First-principles data

4H-SiC, point defect Se_C, lowest-energy configuration for each charge state by DD-r2SCAN (remark: not checked against measurements) => lowest principal value of the elastic dipole (positive if it expands the crystal) (charge 0) 19.7 eV, middle principal value of the elastic dipole (positive if it expands the crystal) (charge 0) 20.4 eV, highest principal value of the elastic dipole (positive if it expands the crystal) (charge 0) 24.9 eV
monoclinic HfO2 (space group P21/c), F on O's site next to Mg on Hf's site, in its lowest form at each charge by DD-r2SCAN (remark: not checked against measurements) => lowest principal value of the elastic dipole (positive if it expands the crystal) (charge -1, Fermi level at the valence band top) -4.2 eV, middle principal value of the elastic dipole (positive if it expands the crystal) (charge -1, Fermi level at the valence band top) 0.7 eV, highest principal value of the elastic dipole (positive if it expands the crystal) (charge -1, Fermi level at the valence band top) 4.0 eV